First-principles data

As replacing one Ni atom in the topmost atomic layer of the Ni-terminated (100) surface of δ-Ni2Si, shortest axis b, longest axis c
functional: rev-vdW-DF2
remark: this method missed its lab check on pure metals; the clean slab may be magnetic; metastable, as the impurity lies lower away from the site
energy to replace one nickel atom with arsenic, referred to gaseous AsH3 less 3/2 H2 and to ferromagnetic solid nickel: -1.05 eV

single substitutional Al impurity in the surface plane of Ir(100)
functional: RPBE on rescaled rev-vdW-DF2 geometries
remark: the same calculation in rev-vdW-DF2 missed its lab check on pure metals; the real surface reconstructs, unlike this one
Al_Ir defect formation energy with chemical potentials from solid Al and solid Ir: -1.63 eV
segregation energy E_seg with respect to the same type of site at a depth of 3.8 Å (negative if this site is favoured): -0.32 eV

substitutional N on the Ti site 1.0 Å below the Si-terminated C49-TiSi2(021) surface, axes a < c < b, N relaxes off the site
functional: rev-vdW-DF2
remark: this method missed its lab check on pure metals; the real surface would probably be partly covered by its own adatoms; metastable, as a structure with a displaced host atom lies lower
ΔE_sub (N from NH3(g) − 3/2 H2(g), Ti to Ti(s)): 2.34 eV
segregation energy E_seg with respect to the same type of site at a depth of 4.5 Å (negative if this site is favoured): -1.36 eV

Ru on Zr's site in amorphous Zr41Si11N48, mean over sites
functional: PBEsol on r2SCAN geometries
remark: not checked against measurements; a learned potential made the glass
E_sub (vs. bulk Ru and bulk Zr): 4.03 eV

substitutional P at the Nb site 1.2 Å below the Si-terminated NbSi2(10-12) surface, off-site relaxation of P
functional: RPBE on rescaled rev-vdW-DF2 geometries
remark: the same calculation in rev-vdW-DF2 missed its lab check on pure metals
ΔE_sub (P from PH3(g) − 3/2 H2(g), Nb to Nb(s)): 2.06 eV

single substitutional B impurity in the surface plane of Rh(111), off-site relaxation of B
functional: RPBE on rescaled rev-vdW-DF2 geometries
remark: the same calculation in rev-vdW-DF2 missed its lab check on pure metals
ΔE_sub (B from BH3(g) − 3/2 H2(g), Rh to Rh(s)): -0.44 eV
segregation energy E_seg with respect to the same type of site at a depth of 4.3 Å (negative if this site is favoured): -0.75 eV

Ta-site Ru in amorphous Ta2N, averaged over sites
functional: r²SCAN
remark: not checked against measurements; a learned potential made the glass
E_sub (vs. bulk Ru and bulk Ta): 1.05 eV

substitutional Mn impurity at a lattice site 1.2 Å beneath the (110) surface of Cu
functional: rev-vdW-DF2
remark: this method missed its lab check on pure metals
substitutional formation energy referenced to a free Mn atom and solid Cu: -3.43 eV
segregation energy E_seg with respect to the same type of site at a depth of 3.7 Å (negative if this site is favoured): -0.05 eV